First-principles data

At the DFT-PBEsol level, monoclinic Pd$_{4}$AgAu$_{2}$ (space group C2) (Imm2 ordered phase) shows a density of states within about 0.4 eV of the Fermi energy of 1.067 states/eV per atom and a ΔE relative to the C2/c configuration of 4.896 meV per atom.

At the HSE06+D3 level, C51H33Cl3O4S4 (space group P1) shows a calculated band gap E$_{g}$ of 3.53 eV.

At the r2SCAN-L level, rhombohedral HfCoNiSi$_{3}$ (space group R3m) (remark: doubtful: it includes the strain energy of another functional's geometry) shows a formation enthalpy of -0.42 eV/atom.

At the TPSS level, cubic VO$_{2}$ (space group Pa$\bar{3}$) (at the lattice parameters of SnO$_{2}$) shows a density of states within about 0.4 eV of the Fermi energy of 0.629 states/eV per atom, a spin polarization ratio near the Fermi energy of 99.69 % and a largest single-site spin moment (m$_{max}$) of 1.209 Bohr magnetons.

According to r2SCAN+D3(BJ), hexagonal NbMo$_{2}$Se$_{4}$Te$_{2}$ (space group P$\bar{6}$m2) (uniaxial strain ∥ [11$\bar{2}$0]: +1.6%, transverse dimensions constant) has a ⟨d$_{NN}$⟩ of 2.621 Å, a shortest bond length from Te to its first coordination sphere of 2.777 Å and a longest Te–neighbour distance in the first coordination sphere of 2.785 Å.

At the PBEsol+DMFT level, monoclinic InCrO$_{2}$ (space group C2/m) (ε$_{biax}$ = +1.5% in the (010) plane, all other strains zero) shows a largest screened d-shell local moment in the paramagnetic phase of 2.932 Bohr magnetons and a max. d-shell μ$_{inst}$ of 3.075 Bohr magnetons.

According to rev-vdW-DF2, MnPdPtO6 (space group P-31c) (no spin) has an atomic volume of 11.2 Å^3/atom.

At the DFT (r2SCAN) level, BaCrO4 (space group I41/a) (at 2.5 GPa) shows an electron band mass of 3.54 m0.

According to hybrid DFT (HSE06), hexagonal Ba$_{3}$Ta$_{2}$O$_{3}$S$_{4}$ (space group P6$_{3}$) has an atomic volume of 23.3 Å^3/atom.

According to DFT (LDA), trigonal Ga$_{7}$Bi$_{2}$ (space group P$\bar{3}$1m) (remark: doubtful: it includes the strain energy of another functional's geometry) has a formation enthalpy of 0.16 eV/atom.

At the revPBE0 level, tetragonal Ba$_{2}$Sc$_{2}$O$_{5}$ (space group P4/mmm) (at 3 GPa) shows a calculated E$_{g}$^dir of 3.836 eV.

According to GFN1-xTB (tight binding), orthorhombic SnGe$_{10}$C$_{3}$ (space group Imm2) has a calculated band gap E$_{g}$ of 0.00 eV.

According to SevenNet-l3i5 (machine-learned potential), rhombohedral La$_{6}$TaO$_{12}$ (space group R$\bar{3}$) has a C44 of 47.61 GPa, a Poisson's ratio ν$_{H}$ in the Hill approximation of 0.324, a polycrystalline longitudinal elastic wave velocity v$_{l}$ of 5.310 km/s, a transverse acoustic velocity v$_{T}$ in polycrystalline form of 2.712 km/s and a Debye temperature from elastic constants of 357.0 K.

According to hybrid DFT (HSE06), orthorhombic Mo$_{4}$Cu$_{3}$ (space group Fmmm) has a density of states within about 0.2 eV of the Fermi energy of 0.563 states/eV per atom.

At the PBEsol0 level, trigonal SnHgSe$_{2}$ (space group P3m1) shows a calculated E$_{g}$^dir of 0.956 eV.

At the DFT (r2SCAN) level, orthorhombic MgInBr$_{3}$ (space group Pnma) shows a calculated E$_{g}$^dir of 2.639 eV.